Computed values

* Cu2Ti (100) (Cmcm, orthorhombic), 11.8 Å thick layer: HISS E_vac − E_F 4.96 eV
* Al3Ni2Ru3Ti2 (100) (C2/m, monoclinic), 11.9 Å thick layer: HSE06 E_vac − E_F 3.70 eV
* NiLa3Si3 (010) (Imm2, orthorhombic), 4.3 Å thick layer: r²SCAN+rVV10 E_vac − E_F 2.96 eV
* Ta2WC3 (I4/mmm), (110) surface, 8.8 Å film: MVS E_vac − E_F 3.62 eV
* Au8Sb (100) (I4/mmm, tetragonal), 8.9 Å thick layer: PBEsol E_vac − E_F 4.97 eV
* Pd4Au5 (I4/mmm), (100) surface, 12.8 Å film: HSE03 E_vac − E_F 4.96 eV
* AlPd2 (110) (I4/mmm, tetragonal), 14.5 Å thick layer: HSE06 E_vac − E_F 4.65 eV
* PdPt2LaSi2 (11-20) (P-3m1, trigonal), 10.5 Å thick layer: PBEsol E_vac − E_F 4.32 eV
* orthorhombic RuB2 (100), 4.3 Å thick layer: PBEsol E_vac − E_F 5.02 eV
* ordered SnS0.25Se1.75, Cl_Se (site 7 of 7) in a sheet, 1 of 21 replaced: r2SCAN (remark: doubtful) E_vac − E_F 5.09 eV
* Sn4RhLa2 (110) (Amm2, orthorhombic), 4.8 Å thick layer: PBEsol E_vac − E_F 3.46 eV
* NbK2Cl6 (0001) (P-3m1, trigonal), 11.3 Å thick layer: r2SCAN E_vac − E_F 4.07 eV
* Ni4ZrP2 (001) (P4_2/mnm, tetragonal), 5.3 Å thick layer: HSE06 E_vac − E_F 4.44 eV
* Pt7Au2 (P-31m), (0001) surface, 13.7 Å film: TM E_vac − E_F 5.77 eV
* Ru5Zr4Sc (110) (P4/mmm, tetragonal), 4.6 Å thick layer: HSE06 E_vac − E_F 4.05 eV
* Ni2ZrSi, (10-10) surface slab, slab thickness of about 10 Å, indexed in the ordered cell, Ni atoms nearest the surface replaced with Ru: HSE06 E_vac − E_F 3.90 eV